compound & symmetry & theory & result \\
\hline
V2W4O17 & P2/m, no. 10 & r²SCAN & density 5.70 g/cm³; energy above competing phases 81 meV/atom; cohesive energy 6.17 eV/atom \\
RbNaAgSbSe4 & I-4, no. 82 & HSE & calculated least direct gap 1.97 eV \\
Hf3Zr6Pb2C6 & P-31m, no. 162 & r²SCAN & density 8.97 g/cm³; energy above competing phases 71 meV/atom; cohesive energy 7.00 eV/atom; states at Fermi level 0.29 per eV per atom \\
Pt5CuAs & P4/mmm, no. 123 & r2SCAN+rVV10 & bulk modulus 225 GPa \\